DFT results

Al$_{3}$Au$_{2}$Sc$_{3}$ (space group P-62m) by DFT (r2SCAN) → electrons per atom (filled shells, Sc 3d) 1.9, band centre from the Fermi level (filled shells, Sc 3d) -2.23 eV, electrons per atom (filled shells, Au 5d) 9.5, band centre from the Fermi level (filled shells, Au 5d) -5.72 eV, electrons per atom (filled shells, Al 3p) 2.5, band centre from the Fermi level (filled shells, Al 3p) -2.68 eV
AgAl$_{2}$Zn$_{2}$ (space group R-3m) by DFT (r2SCAN) → electrons per atom (filled shells, Ag 4d) 9.9, band centre from the Fermi level (filled shells, Ag 4d) -5.43 eV, electrons per atom (filled shells, Zn 3d) 10, band centre from the Fermi level (filled shells, Zn 3d) -7.95 eV, electrons per atom (filled shells, Al 3p) 2.4, band centre from the Fermi level (filled shells, Al 3p) -4.51 eV
AgAu$_{2}$Cu (space group I4/mmm) by DFT (r2SCAN) → electrons per atom (filled shells, Cu 3d) 9.8, band centre from the Fermi level (filled shells, Cu 3d) -2.35 eV, electrons per atom (filled shells, Ag 4d) 9.9, band centre from the Fermi level (filled shells, Ag 4d) -4.82 eV, electrons per atom (filled shells, Au 5d) 9.8, band centre from the Fermi level (filled shells, Au 5d) -4.63 eV
Pt3Pb2Se2 (space group Cmcm) by DFT (r2SCAN) → electrons per atom (filled shells, Pt 5d) 8.9, band centre from the Fermi level (filled shells, Pt 5d) -3.15 eV, electrons per atom (filled shells, Pb 6s) 1.9, band centre from the Fermi level (filled shells, Pb 6s) -8.27 eV, electrons per atom (filled shells, Pb 6p) 2.0, band centre from the Fermi level (filled shells, Pb 6p) -3.47 eV
IrO$_{6}$TaZn (space group P4$_{2}$nm) by DFT (r2SCAN) → electrons per atom (filled shells, O 2p) 4.9, band centre from the valence band top (filled shells, O 2p) -3.94 eV
BaCu$_{2}$Zn (space group R-3m) by DFT (r2SCAN) → electrons per atom (filled shells, Ba 5p) 6.0, band centre from the Fermi level (filled shells, Ba 5p) -14.21 eV, electrons per atom (filled shells, Cu 3d) 9.8, band centre from the Fermi level (filled shells, Cu 3d) -3.13 eV, electrons per atom (filled shells, Zn 3d) 10, band centre from the Fermi level (filled shells, Zn 3d) -7.43 eV
CdCs$_{2}$O$_{4}$Sn (space group I-4) by DFT (r2SCAN) → electrons per atom (filled shells, Cs 5p) 5.9, band centre from the valence band top (filled shells, Cs 5p) -7.03 eV, electrons per atom (filled shells, Cd 4d) 10, band centre from the valence band top (filled shells, Cd 4d) -6.16 eV, electrons per atom (filled shells, Sn 5s) 0.6, band centre from the valence band top (filled shells, Sn 5s) -5.22 eV
H$_{3}$La$_{3}$O$_{8}$V (space group P2$_{1}$/m) by r2SCAN+U → electrons per atom (filled shells, O 2p) 4.8, band centre from the valence band top (filled shells, O 2p) -3.79 eV, electrons per atom (filled shells, H 1s) 0.3, band centre from the valence band top (filled shells, H 1s) -7.16 eV